According to r2SCAN+rVV10, C22H12Te4 in P-1, no. 2 (remark: doubtful) has a mh* (harmonic average over directions) of 2.528 mₑ.

At the r2SCAN+rVV10 level, C2H8ClNOPb in P-1, no. 2 shows a me* of 3.09 mₑ.